Simulation summary

| Compound | Space group | Case | Method | Remark | Result |
|---|---|---|---|---|---|
| Sr7CaNi2S12 | R32 | - | LDA | doubtful: it includes the strain energy of another functional's geometry | E_form -1.79 eV/atom |
| Nb2Co2In | P4/mbm | - | PET-OMat-S (machine-learned potential) | - | E_form -0.12 eV/atom |
| Ti3Ir3SiGe2 | P-62m | - | AM05 | doubtful: it includes the strain energy of another functional's geometry | E_form -0.86 eV/atom |
| BaSr3O8 | Immm | - | r²SCAN | - | me* 0.61 mₑ |
| rhombohedral sodium chromium selenide NaCrSe2(11-20) | R3m | 7.4 Å thick layer | r²SCAN | - | maximum spin magnetic moment on a single atom 3.146 μ_B |
| tetragonal ScCuGa2 intermetallic | P4/mmm | Lu on the Sc site (LuSc), 1 out of 8 | r²SCAN | - | substitutional energy 0.26 eV |
| orthorhombic calcium iron nitride Ca3FeN3(010) | Cmcm | 9.9 Å thick layer | GGA-PBEsol | - | density of states N(E) averaged over approximately EF ± 0.2 eV 0.448 states/eV per atom; spin polarization ratio near the Fermi energy 28.56 %; maximum spin magnetic moment on a single atom 2.138 μ_B |
| Rb2As3 | Fmmm | - | r²SCAN | - | lattice parameter a 9.213 Å; b 10.15 Å; unit-cell edge length c 15.32 Å |
| tetragonal Ag2CuNTe4 | P-42_1m | - | vdW-DF3-opt1 | - | V/N 25.4 A^3/atom |
| cubic iridium germanide IrGe2(110) | Fm-3m | 12.5 Å thick layer | LDA | doubtful | density of states N(E) averaged over approximately EF ± 0.2 eV 0.424 states/eV per atom |
| L12 Sc3In | - | - | LAK | - | density of states N(E) averaged over approximately EF ± 0.4 eV 1.354 states/eV per atom |
| tetragonal Ga5AlSn intermetallic | P4/mmm | neutral C in an interstitial position (C_i), 28-atom supercell, elemental reference states | vdW-DF2 | doubtful: it includes the strain energy of another functional's geometry | E_form 4.45 eV |
| HfCoSi | P4/nmm | - | HISS | - | density of states N(E) averaged over approximately EF ± 0.4 eV 0.384 states/eV per atom |
| monoclinic calcium zirconium titanium oxide CaZrTi2O7 | C2 | neutral missing O atom (VO) (site 4 of 4), 33-atom supercell, elemental reference states | r²SCAN | - | E_form 6.21 eV |
| SrCaSi4 | P-3m1 | (11-20) surface, 7.8 Å film | LDA | - | work function φ 3.69 eV |
| Sr2Mg2SiGe | P4mm | Zn substituting for Mg, 1 in 8 | vdW-DF-cx | - | density of states N(E) averaged over approximately EF ± 0.4 eV 0.161 states/eV per atom |
| Sr2TiPd3As4 | P-4m2 | - | WC | - | density of states N(E) averaged over approximately EF ± 0.4 eV 0.474 states/eV per atom |
| K2PtI4 | P4/mmm | - | GGA-PBEsol | doubtful: differences from other cells or methods may come from unequal k-meshes, smearings or other settings | static relative permittivity 6.5 |
| cubic perovskite BaNbO3 | Pm-3m | Gd on the Ba site (GdBa), 1 out of 8 | HSE | - | density of states N(E) averaged over approximately EF ± 0.4 eV 0.188 states/eV per atom; maximum spin magnetic moment on a single atom 6.928 μ_B |
| trigonal TiTaW2 intermetallic | P-3m1 | neutral missing W atom (VW) (next to 4 Ti and 4 W), 36-site supercell | MS-PBEl | - | density of states N(E) averaged over approximately EF ± 0.4 eV 1.050 states/eV per atom |
| tetragonal barium gold zinc germanide Ba2Au3Zn4Ge | P-4m2 | - | LDA | doubtful: it includes the strain energy of another functional's geometry | E_form -0.44 eV/atom |
| rhombohedral InGa4AsSb4(11-20) | R3m | 4.3 Å thick layer | HSE | - | theoretical direct gap Eg,dir 1.914 eV |
| SiAsS | - | isolated sheet | HSE | - | theoretical widest band gap in the vicinity of the Fermi level 2.528 eV; theoretical ε(lowest unoccupied) − ε(highest occupied) 2.528 eV |
| Co5Al6 | C2/m | Ga substituting for Al (12-fold site), 1 in 18 | HSE | - | density of states N(E) averaged over approximately EF ± 0.4 eV 0.255 states/eV per atom |